Calculated properties

1. V_O–N complex near the a-Al2O3/a-InGaZnO4 interface, z = 0.2 Å into amorphous InGaZnO4, with z = 0 at interface 1: TASK (remark: one site in one model; a metastable level in HSE06; the same calculation in HSE06 missed its lab check) (0/-1) charge transition level above the a-InGaZnO4 VBM 1.25 eV
2. V_O–N complex (2 N in place of 2 O next to the vacancy) near the a-SiO2/a-InGaZnO4 interface in model 2, z = 1.2 Å into amorphous InGaZnO4, with z = 0 at interface 1: TASK (remark: one site in one model; one charge is only metastable; the glass itself may hold the carrier; includes a wider rearrangement of the stack; the same calculation in HSE06 missed its lab check) (+3/+2) charge transition level above the a-InGaZnO4 VBM -0.28 eV, (+3/+1) charge transition level above the a-InGaZnO4 VBM -0.41 eV, (+2/+1) charge transition level above the a-InGaZnO4 VBM -0.54 eV